Calculated properties

compound; symmetry; theory; result
Ti6Fe5Ir; Cmmm; DFT-r2SCAN; "field gradient Vzz (Ir) 1.55 ×10²¹ V/m²; field gradient's asymmetry (Ir) 0.80; quadrupole coupling size (Ir) 30.5 MHz; highest NQR line (Ir) 16.8 MHz"
AgAu2SnTe4; I-42m; r2SCAN+rVV10; "field gradient Vzz (Au) -0.99 ×10²¹ V/m²; field gradient's asymmetry (Au) 0.00; quadrupole coupling size (Au) 13.1 MHz; highest NQR line (Au) 6.56 MHz"